Formula	Symmetry	System	Functional	Result
Bi2NiZr4	No. 140	-	r²SCAN	density of electronic states g(E) within roughly 0.4 eV on either side of the Fermi level 0.906 states/eV per atom
Nb2Ta4HfC7	No. 2	neutral niobium vacancy, 28-site supercell	r²SCAN	density of electronic states g(E) within roughly 0.4 eV on either side of the Fermi level 0.241 states/eV per atom
Ba3In5	P63/mmc	-	r²SCAN	density of electronic states g(E) within roughly 0.4 eV on either side of the Fermi level 0.486 states/eV per atom
AlCo2Si2	No. 164	nickel atom occupying a cobalt lattice site, 1 in every 18 substituted	r²SCAN+rVV10	density of electronic states g(E) within roughly 0.4 eV on either side of the Fermi level 0.292 states/eV per atom
Ga5IrTi	No. 123	silicon atom occupying a gallium lattice site (11-fold site), 5% Si-doped	rev-vdW-DF2	density of electronic states g(E) within roughly 0.4 eV on either side of the Fermi level 0.472 states/eV per atom
In4Pt3	No. 166	magnesium atom occupying an indium lattice site (7-fold site), 1 in every 16 substituted	HSE06	density of electronic states g(E) within roughly 0.4 eV on either side of the Fermi level 0.336 states/eV per atom
HfBaAs2	No. 166	neutral arsenic vacancy, 28-site supercell	HSE06	density of electronic states g(E) within roughly 0.4 eV on either side of the Fermi level 0.289 states/eV per atom
Ge2SiC	Pm	neutral C interstitial, 24-atom cell	r²SCAN	density of electronic states g(E) within roughly 0.4 eV on either side of the Fermi level 0.104 states/eV per atom
Ni9Lu2Mg	No. 160	-	r²SCAN	density of electronic states g(E) within roughly 0.4 eV on either side of the Fermi level 0.823 states/eV per atom; spin polarization ratio near the Fermi energy -40.48 %; Hill-averaged shear modulus G_H 70.82 GPa; modulus of elasticity (Hill average) 184.4 GPa; elastic tensor component C11 253.5 GPa; elastic tensor component C12 117.1 GPa
Al3Au8La3	No. 2	neutral gold vacancy (site 1 of 4), 28-site supercell	WC	density of electronic states g(E) within roughly 0.4 eV on either side of the Fermi level 0.553 states/eV per atom
GaAu2CaGe	No. 129	neutral gold on the calcium site, 30-site supercell	HISS	density of electronic states g(E) within roughly 0.4 eV on either side of the Fermi level 0.337 states/eV per atom
PdPt2Ge	No. 69	tin atom occupying a germanium lattice site, 1 in every 8 substituted	GGA-PBEsol	density of electronic states g(E) within roughly 0.4 eV on either side of the Fermi level 0.337 states/eV per atom
InPd2S3	No. 164	-	r²SCAN	density of electronic states g(E) within roughly 0.4 eV on either side of the Fermi level 0.426 states/eV per atom
OsHfP	No. 157	-	LDA	density of electronic states g(E) within roughly 0.4 eV on either side of the Fermi level 0.462 states/eV per atom
WCrCo2	P4/mmm	-	r²SCAN	density of electronic states g(E) within roughly 0.4 eV on either side of the Fermi level 0.781 states/eV per atom
Hf5In	P4/mmm	Zr substituting for Hf (site 3 of 3), 1 in 20	AM05	density of electronic states g(E) within roughly 0.4 eV on either side of the Fermi level 1.104 states/eV per atom
AlHf4C2Se	No. 187	neutral selenium vacancy, 32-site supercell	LDA	density of electronic states g(E) within roughly 0.4 eV on either side of the Fermi level 0.299 states/eV per atom
Pd12La3Ca	No. 123	neutral palladium vacancy (site 5 of 5), 32-site supercell	GGA-PBEsol	density of electronic states g(E) within roughly 0.4 eV on either side of the Fermi level 0.494 states/eV per atom
AgPdZr4	No. 123	neutral zirconium vacancy (12-fold site), 24-site supercell	HSE06	density of electronic states g(E) within roughly 0.4 eV on either side of the Fermi level 0.647 states/eV per atom
Al3Pd2Y	No. 191	neutral palladium vacancy, 54-site supercell	v2-sregTM	density of electronic states g(E) within roughly 0.4 eV on either side of the Fermi level 0.431 states/eV per atom
Fe4Pt2Pd5Ni5	Cm	Li substituting for Ni (site 3 of 3), 20% Li	GGA-PBEsol	density of electronic states g(E) within roughly 0.4 eV on either side of the Fermi level 0.902 states/eV per atom; spin polarization ratio near the Fermi energy -56.82 %; net μ_spin per cell 17.46 μ_B; highest spin moment of any atom 3.158 μ_B
Au15Pt	No. 187	zinc atom occupying a gold lattice site (site 2 of 5), 6.67% Zn-doped	LDA	density of electronic states g(E) within roughly 0.4 eV on either side of the Fermi level 0.290 states/eV per atom
potassium hexabromoosmate(IV)	No. 87	-	GGA-PBEsol	density of electronic states g(E) within roughly 0.4 eV on either side of the Fermi level 0.453 states/eV per atom; spin polarization ratio near the Fermi energy -71.80 %; highest spin moment of any atom 1.263 μ_B
Ag7Pt	No. 225	neutral platinum vacancy, 32-site supercell	HSE06	density of electronic states g(E) within roughly 0.4 eV on either side of the Fermi level 0.231 states/eV per atom
Bi4Pd3CaBa2	No. 115	neutral barium vacancy, 30-site supercell	r²SCAN	density of electronic states g(E) within roughly 0.4 eV on either side of the Fermi level 0.495 states/eV per atom
AlZrHf	No. 194	-	GGA-PBEsol	density of electronic states g(E) within roughly 0.4 eV on either side of the Fermi level 0.889 states/eV per atom; Hill-averaged shear modulus G_H 60.05 GPa; modulus of elasticity (Hill average) 153.3 GPa; elastic tensor component C11 197.9 GPa; elastic tensor component C12 96.18 GPa; elastic tensor component C13 60.81 GPa
AuSr2	No. 140	neutral strontium on the gold site, 24-site supercell	HSE06	density of electronic states g(E) within roughly 0.4 eV on either side of the Fermi level 0.686 states/eV per atom
Os2USi2	No. 69	bismuth atom occupying a silicon lattice site, 1 in every 16 substituted	GGA-PBEsol	density of electronic states g(E) within roughly 0.4 eV on either side of the Fermi level 1.240 states/eV per atom; spin polarization ratio near the Fermi energy 2.90 %; net μ_spin per cell 0.125 μ_B; highest spin moment of any atom 1.595 μ_B
Sc5Rh6Ga	Immm	neutral Sc vacancy (site 3 of 3), 24-atom cell	HISS	density of electronic states g(E) within roughly 0.4 eV on either side of the Fermi level 0.249 states/eV per atom
Ag2Gd	No. 139	zirconium atom occupying a gadolinium lattice site, 1 in every 9 substituted	GGA-PBEsol	density of electronic states g(E) within roughly 0.4 eV on either side of the Fermi level 1.019 states/eV per atom; spin polarization ratio near the Fermi energy -54.18 %; net μ_spin per cell 57 μ_B; highest spin moment of any atom 7.023 μ_B
Pd3Au4	No. 71	-	v2-sregTM	density of electronic states g(E) within roughly 0.4 eV on either side of the Fermi level 0.653 states/eV per atom
Al2Mg6Sr	No. 123	-	r²SCAN	density of electronic states g(E) within roughly 0.4 eV on either side of the Fermi level 0.415 states/eV per atom